r2SCAN+rVV10 gives CsCu3TiSe4 (space group P2) a bulk modulus K of 25 GPa.
HSE gives AgAuS2 (space group C2/m) a calculated direct gap Eg^dir of 1.64 eV.